According to DD-r²SCAN + one-dimensional multiphonon theory with HSE06 coupling, Ga on Si's site in alpha-quartz SiO2 (P3221) (net spin 1 μB at charge 0 and 0 μB at charge -1) (remark: from an extrapolated curve; other routes probably dominate; near or past the s-wave limit, so it only shows fast capture; such values missed their lab check badly, and real capture can be far faster) has a direct multiphonon capture cross-section at 300 K (hole capture at charge -1) of 1.5e-16 cm².
According to r2SCAN meta-GGA, polar o-Hf0.5Zr0.5O2 co-doped on the cation sublattice with Ga (6.25%) and Ta (6.25%) (fully relaxed, one Hf14Zr14Ga2Ta2O64 special quasirandom structure (SQS), single-domain, x_1 along the long axis and x_3 along P, with P referenced to fluorite) (remark: not checked against measurements) has a piezoelectric constant d33 of -1.8 pm/V, a piezoelectric constant d31 of -7.6 pm/V, a piezoelectric constant d32 of -2.0 pm/V, a piezoelectric constant d15 of -6.2 pm/V, a piezoelectric constant d24 of 9.6 pm/V and a piezoelectric constant d33,f of a clamped film (along c) of -4.17 pm/V.